DFT results

formula & symmetry & system & theory & remark & result \\
\hline
ferrous sulfide & - & freestanding sheet, +1.5% in-plane uniaxial strain perpendicular to the shortest lattice vector, other dimensions fixed & optB88-vdW & - & density of states within about 0.2 eV of the Fermi energy 0.521 states/eV per atom; strain energy 1.238 meV per atom; uniaxial stress (tension positive) 1.086 N/m \\
Cd$_{2}$Hg$_{3}$ZnTe$_{6}$ & P3m1 & P3m1 chemical order, 10% hetero-pairs & DFT (LDA) & doubtful: it includes the strain energy of another functional's geometry & formation energy per atom -0.17 eV atom⁻¹ \\
W$_{4}$S$_{5}$Se$_{3}$ & P3m1 & - & PBE+D3(BJ) & - & V/N 18.3 A^3/atom \\
ReWS$_{2}$Se$_{2}$ & P3m1 & under 1.5 GPa & PBE+D3(BJ) & - & V/N 17.8 A^3/atom \\
SiGe3 & P-4m2 & - & SevenNet-l3i5 (machine-learned potential) & - & V/N 22.8 A^3/atom \\
antimony(III) selenide & - & freestanding sheet & PW91 & - & E$_{vac}$ − E$_{CBM}$ 4.51 eV \\
WNb$_{2}$Mo$_{3}$Co$_{7}$ & R3m & -0.75% (11$\bar{2}$0) biaxial strain & MACE-MPA-0 (machine-learned potential) & - & strain energy 1.770 meV per atom; half-trace of the in-plane stress tensor (compression negative) -2.938 GPa \\
TiNbO$_{4}$ & Pmma & -2.25% uniaxial deformation along [010] & MACE-MPA-0 (machine-learned potential) & - & V/N 18.5 A^3/atom \\